r2SCAN predicts that CaSnAs2O8 (C2/m) has an electron effective mass m* of 0.45 m₀.